At the DFT-PBE level, the zirconium manganese phosphide ZrMn$_{4}$P$_{2}$ [P4$_{2}$/mnm, No. 136] shows a largest spin moment on one atom of 0.000 μB.